Computed values

Crystal & Symmetry & Method & Result \\
\hline
CaMnF$_{6}$ & #12 & r2SCAN+U & mean Bader charge (Ca) 1.73 e; mean Bader charge (Mn) 2.31 e; mean Bader charge (F) -0.67 e \\
Mg13Al14 & Im-3m & r²SCAN & mean Bader charge (Mg) 1.41 e; mean Bader charge (Al) -0.93 e \\
ZrSnO$_{4}$ & #88 & r²SCAN & mean Bader charge (Zr) 2.73 e; mean Bader charge (Sn) 2.55 e; mean Bader charge (O) -1.32 e \\
CaTaF$_{7}$ & #11 & r²SCAN & mean Bader charge (Ca) 1.76 e; mean Bader charge (Ta) 3.30 e; mean Bader charge (F) -0.72 e \\
La$_{2}$Pt$_{4}$Ga$_{3}$As & #115 & r²SCAN & mean Bader charge (La) 1.68 e; mean Bader charge (Pt) -1.16 e; mean Bader charge (Ga) 0.47 e; mean Bader charge (As) -0.14 e \\
LaFeN$_{3}$ & #2 & r²SCAN & mean Bader charge (La) 1.93 e; mean Bader charge (Fe) 1.11 e; mean Bader charge (N) -1.02 e \\
C22H27Cl2NPb & #5 & r2SCAN+rVV10 & mean Bader charge (N) -1.06 e; mean Bader charge (H) 0.07 e; mean Bader charge (Pb) 1.35 e; mean Bader charge (C) -0.04 e; mean Bader charge (Cl) -0.73 e \\
SrCaBiSbO$_{6}$ & #16 & r²SCAN & mean Bader charge (Sr) 1.65 e; mean Bader charge (Ca) 1.63 e; mean Bader charge (Bi) 1.97 e; mean Bader charge (Sb) 3.03 e; mean Bader charge (O) -1.38 e \\
Eu$_{2}$FeSbO$_{6}$ & #12 & r2SCAN+U & mean Bader charge (Eu) 1.87 e; mean Bader charge (Fe) 1.53 e; mean Bader charge (Sb) 3.03 e; mean Bader charge (O) -1.38 e \\
CaLa2HfP4 & P2/m & r²SCAN & mean Bader charge (Ca) 1.41 e; mean Bader charge (La) 1.67 e; mean Bader charge (Hf) 1.97 e; mean Bader charge (P) -1.68 e \\
NaYCoWO6 & P21 & r2SCAN+U & mean Bader charge (Na) 0.89 e; mean Bader charge (Y) 2.26 e; mean Bader charge (Co) 1.44 e; mean Bader charge (W) 3.16 e; mean Bader charge (O) -1.29 e \\
Ag$_{2}$PuO$_{4}$ & #65 & r2SCAN+U & mean Bader charge (Ag) 0.60 e; mean Bader charge (Pu) 2.68 e; mean Bader charge (O) -0.97 e \\
WO$_{3}$ & #6 & r²SCAN & mean Bader charge (W) 3.16 e; mean Bader charge (O) -1.05 e \\
SrCuCrTe$_{3}$ & #11 & r2SCAN+rVV10 & mean Bader charge (Sr) 1.46 e; mean Bader charge (Cu) 0.12 e; mean Bader charge (Cr) 1.06 e; mean Bader charge (Te) -0.88 e \\
ScNiAl$_{4}$ & #63 & r²SCAN & mean Bader charge (Sc) 1.47 e; mean Bader charge (Ni) -3.84 e; mean Bader charge (Al) 0.59 e \\
CsCaP3O9 & Pnma & r²SCAN & mean Bader charge (Cs) 0.92 e; mean Bader charge (Ca) 1.70 e; mean Bader charge (P) 3.86 e; mean Bader charge (O) -1.58 e \\